Computed values

Calculations on CuIn3P2Te2 (P-4m2) with r2SCAN+rVV10 yield a rms displacement at 298 K (Te, c) of 0.106 Å and a rms displacement at 298 K (Te, perpendicular to c) of 0.110 Å.
With DFT (r2SCAN), we obtain for hexagonal KLiSO4 a rms displacement at 298 K (K, c) of 0.134 Å, a rms displacement at 298 K (K, perpendicular to c) of 0.138 Å, a rms displacement at 298 K (Li, c) of 0.123 Å, a rms displacement at 298 K (Li, perpendicular to c) of 0.125 Å, a rms displacement at 298 K (S, c) of 0.098 Å and a rms displacement at 298 K (S, perpendicular to c) of 0.099 Å.
Calculations on FeAs3O9 (Cc) with r2SCAN+U yield a rms displacement at 298 K (O, a) of 0.105 Å, a rms displacement at 298 K (O, b) of 0.118 Å and a rms displacement at 298 K (O, c) of 0.110 Å.
Calculations on Cu2CdSiTeSe3 (Cm) with DFT (r2SCAN) yield a rms displacement at 298 K (Si, a) of 0.094 Å, a rms displacement at 298 K (Si, b) of 0.095 Å, a rms displacement at 298 K (Si, c) of 0.093 Å, a rms displacement at 298 K (Te, a) of 0.100 Å, a rms displacement at 298 K (Te, b) of 0.107 Å and a rms displacement at 298 K (Te, c) of 0.111 Å.
Calculations on Mn2FeGaO6 (P1) with r2SCAN+U yield a rms displacement at 298 K (Mn, a) of 0.059 Å, a rms displacement at 298 K (Mn, b) of 0.063 Å, a rms displacement at 298 K (Mn, c) of 0.060 Å, a rms displacement at 298 K (Fe, a) of 0.064 Å, a rms displacement at 298 K (Fe, b) of 0.069 Å and a rms displacement at 298 K (Fe, c) of 0.066 Å.
With DFT (r2SCAN), we obtain for MgCdS2 (Cm) a rms displacement at 298 K (Mg, a) of 0.116 Å, a rms displacement at 298 K (Mg, b) of 0.117 Å, a rms displacement at 298 K (Mg, c) of 0.120 Å, a rms displacement at 298 K (Cd, a) of 0.129 Å, a rms displacement at 298 K (Cd, b) of 0.127 Å and a rms displacement at 298 K (Cd, c) of 0.129 Å.
With r2SCAN+U, we obtain for Zn2VO4 (C2/m) a rms displacement at 298 K (O, a) of 0.093 Å, a rms displacement at 298 K (O, b) of 0.079 Å and a rms displacement at 298 K (O, c) of 0.082 Å.
With r2SCAN+rVV10, we obtain for γ-Sr2GeSe4 a rms displacement at 298 K (Sr, a) of 0.151 Å, a rms displacement at 298 K (Sr, b) of 0.129 Å, a rms displacement at 298 K (Sr, c) of 0.135 Å, a rms displacement at 298 K (Ge, a) of 0.101 Å, a rms displacement at 298 K (Ge, b) of 0.108 Å and a rms displacement at 298 K (Ge, c) of 0.099 Å.
Calculations on GePN3 (P21) with DFT (r2SCAN) yield a rms displacement at 298 K (N, a) of 0.074 Å, a rms displacement at 298 K (N, b) of 0.070 Å and a rms displacement at 298 K (N, c) of 0.070 Å.
With r2SCAN+U, we obtain for TiV2MoO6 (R3) a rms displacement at 298 K (Ti, c) of 0.067 Å, a rms displacement at 298 K (Ti, perpendicular to c) of 0.065 Å, a rms displacement at 298 K (V, c) of 0.063 Å, a rms displacement at 298 K (V, perpendicular to c) of 0.065 Å, a rms displacement at 298 K (Mo, c) of 0.056 Å and a rms displacement at 298 K (Mo, perpendicular to c) of 0.059 Å.
Calculations on BaV3O8 (P-1) with r2SCAN+U yield a rms displacement at 298 K (V, c) of 0.087 Å.
Calculations on SrAg2SiSeS3 (P1) with DFT (r2SCAN) yield a rms displacement at 298 K (Ag, a) of 0.164 Å, a rms displacement at 298 K (Ag, b) of 0.171 Å, a rms displacement at 298 K (Ag, c) of 0.167 Å, a rms displacement at 298 K (Sr, a) of 0.138 Å, a rms displacement at 298 K (Sr, b) of 0.123 Å and a rms displacement at 298 K (Sr, c) of 0.138 Å.
With r2SCAN+rVV10, we obtain for Zn2Sn2As3P (C2) a rms displacement at 298 K (Zn, a) of 0.108 Å, a rms displacement at 298 K (Zn, b) of 0.108 Å, a rms displacement at 298 K (Zn, c) of 0.109 Å, a rms displacement at 298 K (Sn, a) of 0.092 Å, a rms displacement at 298 K (Sn, b) of 0.094 Å and a rms displacement at 298 K (Sn, c) of 0.095 Å.
With DFT (r2SCAN), we obtain for CdAl4As4Se (R3m) a rms displacement at 298 K (Se, c) of 0.092 Å and a rms displacement at 298 K (Se, perpendicular to c) of 0.120 Å.
Calculations on AgCuCdGeSe4 (I-4) with r2SCAN+rVV10 yield a rms displacement at 298 K (Ag, c) of 0.204 Å, a rms displacement at 298 K (Ag, perpendicular to c) of 0.176 Å, a rms displacement at 298 K (Cu, c) of 0.147 Å, a rms displacement at 298 K (Cu, perpendicular to c) of 0.156 Å, a rms displacement at 298 K (Cd, c) of 0.160 Å and a rms displacement at 298 K (Cd, perpendicular to c) of 0.141 Å.
With DFT (r2SCAN), we obtain for GaPSeS3 (P1) a rms displacement at 298 K (Ga, a) of 0.104 Å, a rms displacement at 298 K (Ga, b) of 0.106 Å, a rms displacement at 298 K (Ga, c) of 0.104 Å, a rms displacement at 298 K (P, a) of 0.095 Å, a rms displacement at 298 K (P, b) of 0.098 Å and a rms displacement at 298 K (P, c) of 0.093 Å.
With DFT (r2SCAN), we obtain for BaSn2O3 (C2) a rms displacement at 298 K (O, a) of 0.141 Å, a rms displacement at 298 K (O, b) of 0.133 Å and a rms displacement at 298 K (O, c) of 0.125 Å.
Calculations on Sb2OSe2 (C2/m) with r2SCAN+rVV10 yield a rms displacement at 298 K (Sb, a) of 0.114 Å, a rms displacement at 298 K (Sb, b) of 0.111 Å, a rms displacement at 298 K (Sb, c) of 0.139 Å, a rms displacement at 298 K (O, a) of 0.160 Å, a rms displacement at 298 K (O, b) of 0.076 Å and a rms displacement at 298 K (O, c) of 0.096 Å.
Calculations on Zn2MnSe3 (Cc) with DFT (r2SCAN) yield a rms displacement at 298 K (Se, a) of 0.103 Å, a rms displacement at 298 K (Se, b) of 0.103 Å and a rms displacement at 298 K (Se, c) of 0.104 Å.
With r2SCAN+rVV10, we obtain for YAlSe3 (Cmc2_1) a rms displacement at 298 K (Y, a) of 0.092 Å, a rms displacement at 298 K (Y, b) of 0.123 Å, a rms displacement at 298 K (Y, c) of 0.107 Å, a rms displacement at 298 K (Al, a) of 0.100 Å, a rms displacement at 298 K (Al, b) of 0.127 Å and a rms displacement at 298 K (Al, c) of 0.105 Å.
With r2SCAN+U, we obtain for Mg2FePtO6 (R3) a rms displacement at 298 K (Mg, c) of 0.075 Å, a rms displacement at 298 K (Mg, perpendicular to c) of 0.072 Å, a rms displacement at 298 K (Fe, c) of 0.068 Å, a rms displacement at 298 K (Fe, perpendicular to c) of 0.065 Å, a rms displacement at 298 K (Pt, c) of 0.054 Å and a rms displacement at 298 K (Pt, perpendicular to c) of 0.050 Å.
Calculations on SrAl2As2O7 (R32) with DFT (r2SCAN) yield a rms displacement at 298 K (Sr, c) of 0.096 Å, a rms displacement at 298 K (Sr, perpendicular to c) of 0.102 Å, a rms displacement at 298 K (Al, c) of 0.095 Å, a rms displacement at 298 K (Al, perpendicular to c) of 0.083 Å, a rms displacement at 298 K (As, c) of 0.092 Å and a rms displacement at 298 K (As, perpendicular to c) of 0.089 Å.
With r2SCAN+rVV10, we obtain for AgAlTe2 (Pmn2_1) a rms displacement at 298 K (Te, a) of 0.149 Å, a rms displacement at 298 K (Te, b) of 0.130 Å and a rms displacement at 298 K (Te, c) of 0.140 Å.
Calculations on BaAg2GeSe3S (P1) with r2SCAN+rVV10 yield a rms displacement at 298 K (Ge, a) of 0.102 Å, a rms displacement at 298 K (Ge, b) of 0.105 Å, a rms displacement at 298 K (Ge, c) of 0.103 Å, a rms displacement at 298 K (Se, a) of 0.121 Å, a rms displacement at 298 K (Se, b) of 0.118 Å and a rms displacement at 298 K (Se, c) of 0.118 Å.
Calculations on ZnTi(SO4)3 (R3c) with DFT (r2SCAN) yield a rms displacement at 298 K (O, c) of 0.121 Å and a rms displacement at 298 K (O, perpendicular to c) of 0.127 Å.
Calculations on MgInGaSe4 (I-4) with r2SCAN+rVV10 yield a rms displacement at 298 K (Mg, c) of 0.132 Å, a rms displacement at 298 K (Mg, perpendicular to c) of 0.120 Å, a rms displacement at 298 K (In, c) of 0.119 Å, a rms displacement at 298 K (In, perpendicular to c) of 0.114 Å, a rms displacement at 298 K (Ga, c) of 0.105 Å and a rms displacement at 298 K (Ga, perpendicular to c) of 0.122 Å.
Calculations on AgAlP2Se6 (C2) with r2SCAN+rVV10 yield a rms displacement at 298 K (P, a) of 0.088 Å, a rms displacement at 298 K (P, b) of 0.088 Å, a rms displacement at 298 K (P, c) of 0.113 Å, a rms displacement at 298 K (Se, a) of 0.104 Å, a rms displacement at 298 K (Se, b) of 0.104 Å and a rms displacement at 298 K (Se, c) of 0.121 Å.
With r2SCAN+rVV10, we obtain for NiP2S6 (C2) a rms displacement at 298 K (S, a) of 0.100 Å, a rms displacement at 298 K (S, b) of 0.102 Å and a rms displacement at 298 K (S, c) of 0.126 Å.
With r2SCAN+U+rVV10, we obtain for Fe(N2H5)2(SO4)2 (P-1) a rms displacement at 298 K (S, c) of 0.098 Å.
With DFT (r2SCAN), we obtain for KHTeOF4 (P2_1) a rms displacement at 298 K (Te, a) of 0.131 Å, a rms displacement at 298 K (Te, b) of 0.149 Å, a rms displacement at 298 K (Te, c) of 0.138 Å, a rms displacement at 298 K (O, a) of 0.138 Å, a rms displacement at 298 K (O, b) of 0.199 Å and a rms displacement at 298 K (O, c) of 0.147 Å.
Calculations on InSnTe (R-3m) with r2SCAN+rVV10 yield a rms displacement at 298 K (In, c) of 0.149 Å, a rms displacement at 298 K (Sn, c) of 0.144 Å, a rms displacement at 298 K (Sn, perpendicular to c) of 0.147 Å and a rms displacement at 298 K (Te, c) of 0.147 Å.
With r2SCAN+U, we obtain for Ba2V3O9 (P21) a rms displacement at 298 K (O, a) of 0.119 Å, a rms displacement at 298 K (O, b) of 0.118 Å and a rms displacement at 298 K (O, c) of 0.113 Å.